Simulation summary

- SrMg(CO3)2 [R-3c]: r2SCAN density 3.36 g/cm³, energy above competing phases 11 meV/atom, cohesive energy 5.90 eV/atom
- Ba8Sr2PdAu3O16 [P-4m2]: r2SCAN density 7.27 g/cm³, energy above competing phases 62 meV/atom, cohesive energy 4.74 eV/atom